Computed values

The (110) surface of GeSiO4 (C2221) (15.0 Å film) was studied in PBEsol, where its conduction band minimum below the vacuum level equals 4.09 eV. Within PBE+D3(BJ), ordered In0.5Ga0.5Sb(11-20) (P3m1, No. 156) (thickness t = 6.7 Å) is found to have a conduction band minimum below the vacuum level of 4.21 eV. Within LAK, sphalerite-type cadmium(II) selenide(110) (thickness t = 11.0 Å) is found to have a conduction band minimum below the vacuum level of 4.28 eV. When CdSe (hexagonal, P63mc) is measured, the electron affinity is 4.95 eV. Within TPSS, the (110) surface of zinc-blende GaSb (F-43m) (4.4 Å film) is found to have a conduction band minimum below the vacuum level of 3.85 eV. Experimentally, it has an electron affinity of 4.06 eV (single crystal, (110) face, photoelectric threshold minus gap). Al2NP(11-20) (R3m, No. 160) (thickness t = 3.4 Å) was studied in PBEsol, where its conduction band minimum below the vacuum level equals 3.26 eV. An isolated sheet of Sn2GeSe6 (C2/m, No. 12) (1-layer slab) was studied in SCAN, where its conduction band minimum below the vacuum level equals 5.49 eV. TiSiC2(11-20) (P3m1, No. 156) (thickness t = 8.1 Å) was studied in PBE, where its conduction band minimum below the vacuum level equals 3.33 eV. Within PBE, the (001) surface of SiGe (Pmma) (5.6 Å film, hydrogen-capped) is found to have a conduction band minimum below the vacuum level of 3.38 eV. An isolated sheet of rhombohedral dibismuth triselenide (1-layer slab) was studied in PBE+D3, where its conduction band minimum below the vacuum level equals 4.99 eV. Within rev-vdW-DF2, BiAl4As2Sb(11-20) (R3m, No. 160) (thickness t = 10.7 Å) is found to have a conduction band minimum below the vacuum level of 4.48 eV. Within PBE+D3(BJ), a sheet of Hf3S4Se2 (C2/m) (2 layers) is found to have a conduction band minimum below the vacuum level of 5.12 eV. Within r²SCAN, TlAs(110) (F-43m, No. 216) (thickness t = 6.7 Å) is found to have a conduction band minimum below the vacuum level of 4.46 eV.